gaseous 1,3-butadiene, C atom (bonded to 2 H and C; one of 2 alike), gas phase, single molecule by all-electron r²SCAN ΔSCF on r²SCAN+rVV10 geometries → core-level C 1s binding-energy shift (relative to C bonded to 4 H in gaseous CH4) -0.76 eV
N vacancy near the interface of SiO2 on Si3N4 (model 2), 4.9 Å from interface 2 on the amorphous Si<sub>3</sub>N<sub>4</sub> side, bonded to 3 Si atoms, E<sub>F</sub> at the valence-band top of amorphous Si<sub>3</sub>N<sub>4</sub>, relative to molecular N<sub>2</sub> by HSE (remark: one site in one model; the carrier is trapped on other atoms nearby; its rebonding leaves an atom further out short of a bond; not checked against measurements) → formation energy (charge +2) 0.19 eV
amorphous Ga-Zn oxide (Ga:Zn = 1:2), Ga atom (neighbours O at 1.82, 1.85 and 1.89 Å; H at 1.60 Å; nearest metal Zn at 3.01 Å; 1.6 Å from the defect) at an O vacancy holding one H (charge 0; as H on metal; the missing O was bonded to 3 Ga; nearest metals Ga at 1.7 Å, Ga at 1.9 Å, Ga at 2.3 Å, Zn at 3.4 Å and Zn at 3.7 Å) by LAK on r²SCAN geometries (remark: a learned potential made the glass; it may ionize in a larger cell; this form is never the stable one in HSE06) → net s spin on the atom (in its PAW sphere) 0.003 electrons, net p spin on the atom (in its PAW sphere) 0.012 electrons, net d spin on the atom (in its PAW sphere) 0.004 electrons
RuSi in Pm-3m, Br trapped at a vacancy of Si by r²SCAN+rVV10 on rescaled r²SCAN geometries (remark: not checked against measurements; the small cell strains the interstitial, raising its energy) → log10 of the vacancies per host atom needed to trap half of the Br (100 °C) -82.0, log10 of the vacancies per host atom needed to trap half of the Br (400 °C) -45.3, log10 of the vacancies per host atom needed to trap half of the Br (800 °C) -28.1
amorphous ternary oxide containing gallium and zinc in a mole ratio of 1 to 5, Zn atom (bonded to 4 O; 3.54 Å from the defect) at interstitial H (charge -1; as a hydroxyl; nearest metals Zn at 2.4 Å, Zn at 2.6 Å, Zn at 2.7 Å, Zn at 2.7 Å and Zn at 2.7 Å) by r²SCAN (remark: such values missed their lab check; a learned potential made the glass; metals trap two of the electrons, and in HSE06 such forms are almost never as stable as charge +1; includes a lasting rearrangement of the glass) → quadrupole coupling C_Q of ⁶⁷Zn 31.4 MHz, field-gradient asymmetry η 0.51
amorphous Al<sub>2</sub>O<sub>3</sub> on an amorphous InGaZnO<sub>4</sub> substrate, O atom (bonded to 1 H at 0.98 Å, 1 Ga at 1.92 Å and 2 In at 2.23 to 2.47 Å; bonded to the added H; 5.8 Å into the amorphous InGaZnO4 from the interface) at C on O's site with added H (charge +7; 4.6 Å into the amorphous InGaZnO4 from the interface) in a stack by r²SCAN ΔSCF on HSE06 geometries (remark: atoms' shifts narrowly missed their lab check; one small model of the interface; includes a wider rearrangement of the stack; an unsure alignment; atoms move off their sites) → core-level O 1s binding-energy shift (relative to the mean line inside the amorphous InGaZnO4 without the defect) 2.54 eV
TiN(111)/Hf<sub>0.5</sub>Zr<sub>0.5</sub>O<sub>2</sub>/TiN(111) heterostructure with an orthorhombic Hf<sub>0.5</sub>Zr<sub>0.5</sub>O<sub>2</sub> layer, O vacancy (4.4 Å into the orthorhombic Hf0.5Zr0.5O2 from the electrode's outer plane that the polarization points towards; nearest its centre are Hf at 1.6 Å, Zr at 1.9 Å and Hf at 2.0 Å) in a stack by PBEsol on r²SCAN geometries (remark: atoms' shifts narrowly missed their lab check; one small model of the interface; the stack's own moments are left out) → initial-state O 1s binding-energy shift caused by the defect (one atom 2.8 Å from the defect's centre) 0.26 eV, initial-state O 1s binding-energy shift caused by the defect (one atom 2.9 Å from the defect's centre) 0.05 eV, initial-state O 1s binding-energy shift caused by the defect (one atom 3.0 Å from the defect's centre) 0.14 eV, initial-state O 1s binding-energy shift caused by the defect (one atom 3.1 Å from the defect's centre) 0.19 eV, initial-state O 1s binding-energy shift caused by the defect (one atom 3.2 Å from the defect's centre, the 3rd highest in value of 3 sorts there) -0.38 eV, initial-state O 1s binding-energy shift caused by the defect (one atom 3.2 Å from the defect's centre, the 2nd highest in value of 3 sorts there) -0.17 eV
O vacancy near the a-Al<sub>2</sub>O<sub>3</sub>/monolayer-MoS<sub>2</sub> interface, 3-coordinated site (all Al) in amorphous Al<sub>2</sub>O<sub>3</sub>, 3.8 Å away from interface 2 by HSE06+D3(BJ) (remark: one site in one model; one charge is only metastable; not converged with the cell's size; this method missed its lab check; includes rebonding) → vertical level above valence band of monolayer MoS2 (charge 0 to +1) 0.24 eV, relaxation energy after the vertical transition (charge 0 to +1) 2.21 eV, mass-weighted displacement ΔQ between the charge states (+1/0) 14.4 amu^½ Å